B3LYP-D4/C-PCM with no outer waters predicts that the dication [Ru(C2H3N3)(OH)(H2O)4]²⁺ in water (octahedral, doublet, ligand bound by 1 ring N, protonated at ring N; ligand, in any protonation state: 1,2,4-triazole) has a Ru–N_ring bond distance of 2.029 angstrom, a Ru–O_OH distance of 1.914 angstrom, a shortest Ru–OH2 bond length of 2.068 angstrom and a maximum Ru–O distance to coordinated water of 2.143 angstrom.

B3LYP-D4/C-PCM with no outer waters gives the triply charged cation [Ru(C6H5N3)(H2O)5]³⁺ in water (octahedral, doublet, ligand bound by 1 ring N, protonated at ring N; ligand, in any protonation state: benzotriazole) a Ru–N_ring bond distance of 2.010 angstrom, a shortest Ru–OH2 bond length of 2.037 angstrom and a maximum Ru–O distance to coordinated water of 2.084 angstrom.

B3LYP-D4/C-PCM with no outer waters predicts that the triply charged cation [Ru(C7H6N2)(H2O)5]³⁺ in water (octahedral, doublet, ligand bound by 1 ring N, protonated at ring N; ligand, in any protonation state: benzimidazole) has a Ru–N_ring bond distance of 1.994 angstrom, a shortest Ru–OH2 bond length of 2.046 angstrom and a maximum Ru–O distance to coordinated water of 2.094 angstrom.

B3LYP-D4/C-PCM with no outer waters gives aqueous [Ru(C3H4N2)2(H2O)4]³⁺ (octahedral, doublet, ligand bound by 2 ring N, protonated at ring N ×2; ligand, in any protonation state: pyrazole) a Ru–N_ring bond distance of 1.996 angstrom, a shortest Ru–OH2 bond length of 2.086 angstrom and a maximum Ru–O distance to coordinated water of 2.105 angstrom.

B3LYP-D4/C-PCM with no outer waters gives the aqueous species Ru(C3H4N2)(OH)(H2O)4⁺ (octahedral, singlet, ligand bound by 1 ring N, protonated at ring N; ligand, in any protonation state: pyrazole) a Ru–N_ring bond distance of 2.024 angstrom, a Ru–O_OH distance of 2.086 angstrom, a shortest Ru–OH2 bond length of 2.147 angstrom and a maximum Ru–O distance to coordinated water of 2.203 angstrom.

B3LYP-D4/C-PCM with no outer waters predicts that aqueous [Ru(C2H4N4)(OH)(H2O)4]²⁺ (octahedral, doublet, ligand bound by 1 ring N, protonated at ring N; ligand, in any protonation state: 3-amino-1,2,4-triazole) has a Ru–N_ring bond distance of 2.006 angstrom, a Ru–O_OH distance of 1.921 angstrom, a shortest Ru–OH2 bond length of 2.099 angstrom and a maximum Ru–O distance to coordinated water of 2.136 angstrom.